Simulation summary

Compound  System  Functional  Remark  Result
pristine Mo(110)  bis(ethylbenzene)molybdenum adsorbed, cell footprint 1.12 nm²  transition-state theory on optB88-vdW//r2SCAN+rVV10  not checked against measurements; a structure isn't fully relaxed; crowded by its periodic images; the adsorbed molecule has a nearly broken bond  Arrhenius activation energy of molecular desorption (250 °C) 3.45 eV; log10 of the rate constant of molecular desorption in s⁻¹ (150 °C) -21.2; log10 of the rate constant of molecular desorption in s⁻¹ (250 °C) -13.3; log10 of the rate constant of molecular desorption in s⁻¹ (350 °C) -8.0; log10 of the rate constant of molecular desorption in s⁻¹ (450 °C) -4.2
oxygen vacancy (V_O) in the vicinity of the Al2O3/Al0.25Ga0.75N(0001) interface  depth 2.7 Å in a-Al2O3 from interface 1 with the Ga face (0001) of Al0.25Ga0.75N, site with 4 Al neighbours  HSE06  one site in one model  net spin moment (charge state 0) 0.00 μB; shortest distance across the vacancy, Al-Al (charge state 0) 2.46 Å
alpha-Sb2Te3  O_{i}, chemical potentials referenced to the elemental phases  rev-vdW-DF2 with HSE06 band edges  an unsure finite-size correction; a lower state may be missing; not checked against measurements  formation energy with Fermi level in mid gap -1.11 eV; most stable charge with Fermi level in mid gap -2 e
gaseous RhI(CO)3⁻  doublet, anion of: tricarbonyliodorhodium  ωB97X-D3(BJ)  -  Hirshfeld charge on the Rh atom 0.06 e; Hirshfeld charge on the I atom -0.49 e; least positive Hirshfeld charge on one carbonyl ligand -0.21 e; most positive Hirshfeld charge on one carbonyl ligand -0.18 e; Hirshfeld spin population on the Rh atom 0.44; Hirshfeld spin population on the I atom 0.10
12.3 N atoms per nm² between two MnP-type NiSi(010) crystals  from bottom to top, no twist between close-packed directions  PBEsol  the same calculation in r2SCAN missed its lab check; an idealized interface; the parted faces rebuild; a lower structure may exist  work of separation (at the weakest cut) 2.12 J/m²
SiCl3N(CH3)2 on Si-terminated NiSi2(111)  -  rev-vdW-DF2  -  zero-point energy change on adsorption 0.02 eV; net Bader charge on the adsorbate -0.01 e; work function change on adsorption (one adsorbate per 1.15 nm²) -0.22 eV; highest harmonic wavenumber of the adsorbate 3027 cm-1
low-density a-InGaZnO4 (ρ = 5.53 g/cm³)  O atom (bonded to 1 In, 1 Ga and 1 Zn; 3.65 Å from the defect) at an O vacancy (charge +2; the missing O was bonded to 1 Ga and 2 Zn; nearest metals Zn at 2.3 Å, Ga at 2.3 Å, Ga at 3.0 Å, Zn at 3.2 Å and Ga at 3.8 Å)  HSE06 on r2SCAN geometries  such values missed their lab check; a learned potential made the glass; includes a lasting rearrangement of the glass  quadrupole coupling C_Q of ¹⁷O 4.02 MHz
an adlayer of atomic F on Ir(111)  1.03 nm² cell  RPBE//rev-vdW-DF2  at best metastable in rev-vdW-DF2; a forced packing, past saturation  mean formation energy per adsorbate (21.3 per nm², against F2(g)) -0.92 eV
rutile TiO2 with 1 Hf for Ti in 8 formula units  (101) film clamped to the lattice of MoO2, space group P1, the ideal rutile cell's axes, single domain at 0 K and fixed strain  PBEsol  the same calculation in r2SCAN+rVV10 missed its lab check; for one orientation of the dopants; the cell is polar, so this may be a frozen ferroelectric's response; undoped rutile TiO2 comes out much too soft  permittivity between fields of ±1 MV/cm (normal to the film) 164; polarization induced by 1 MV/cm (normal to the film, in the stiffer sense) 13.31 μC/cm²; energy density stored at 1 MV/cm (normal to the film, in the stiffer sense) 6.50 J/cm³
gaseous Pd(PF3)3  name: tris(trifluorophosphine)palladium  binary-encounter-Bethe (BEB) theory on Hartree-Fock orbitals with an ωB97M-V threshold  not checked against measurements; Hartree-Fock's electronic state may differ from DFT's  electron-impact ionization rate coefficient (Maxwellian electrons, kT = 2 eV) 2.6e-16 m³/s; electron-impact ionization rate coefficient (Maxwellian electrons, kT = 3 eV) 2.1e-15 m³/s; electron-impact ionization rate coefficient (Maxwellian electrons, kT = 5 eV) 1.4e-14 m³/s; electron-impact ionization rate coefficient (Maxwellian electrons, kT = 10 eV) 9.1e-14 m³/s
gas-phase reaction AlH(CH3)Cl → Al(CH3) + HCl  -  r2SCAN-D4//PBE0-D3(BJ)  the same calculation in ωB97M-V missed its lab check  reaction enthalpy at 298 K 292.1 kJ/mol
gas-phase reaction SnCl4(AsH3) → SnCl4 + AsH3  -  ωB97M-V//PBE0-D3(BJ)  not checked against measurements; a ligand is only loosely held  bond dissociation enthalpy at 298 K 7.9 kJ/mol; Gibbs energy of reaction at 298 K and 1 bar -24 kJ/mol; Gibbs energy of reaction at 500 K and 1 bar -49 kJ/mol; Gibbs energy of reaction at 700 K and 1 bar -74 kJ/mol